{"compound": "MnFe2ZnN", "space_group": "P4/mmm", "method": "HSE", "density of states within about 0.2 eV of the Fermi level [states/eV per atom]": 0.273, "spin polarisation near the Fermi level [%]": -58.68, "largest spin moment on one atom [μB]": 3.494}